At the r2SCAN+rVV10 level, La2SnO (I-42d) shows a density of 6.29 g/cm³, an energy above competing phases of 201 meV/atom and a cohesive energy of 5.59 eV/atom.
At the r²SCAN level, Y12Si5S28 (P3) shows a density of 3.67 g/cm³, an energy above competing phases of 19 meV/atom and a cohesive energy of 5.30 eV/atom. In experiments on Y6Si2.5S14 (alloy, Dy6Ge2.5S14 type, P63), the density is 3.73 g/cm³ (X-ray density).
According to r²SCAN, Ti8NbV15O56 (R3) has a density of 2.83 g/cm³, an energy above competing phases of 9 meV/atom and a cohesive energy of 6.17 eV/atom.
According to r²SCAN, Ag2MgSiS4 (I-4) has a density of 3.80 g/cm³, an energy above competing phases of 5 meV/atom and a cohesive energy of 3.77 eV/atom.
At the r²SCAN level, KAu3Sn3 (Pmmn) shows a density of 9.61 g/cm³, an energy above competing phases of -9 meV/atom, a cohesive energy of 3.26 eV/atom and a states at Fermi level of 0.35 per eV per atom.
According to r2SCAN0, Zn8ScTi7F48 (R-3) has a density of 3.60 g/cm³ and an energy above competing phases of 37 meV/atom.
At the r²SCAN level, AgCd2InS4 (Pmn21) shows a density of 4.77 g/cm³, an energy above competing phases of 1 meV/atom and a cohesive energy of 3.10 eV/atom.
According to r2SCAN+rVV10, PbDy2Te4 (Pnma) has a density of 7.32 g/cm³ and an energy above competing phases of 36 meV/atom.